[DFT-LDA] monoclinic BClBrI (No. 11), at 3 GPa: lowest optical phonon at the zone centre (negative if imaginary) = 42.14 cm⁻¹
[GGA-PBEsol] orthorhombic ordered Mg0.5Zn0.5S0.75Te0.25 (No. 38), at 1 GPa: volume = 23 Å³/atom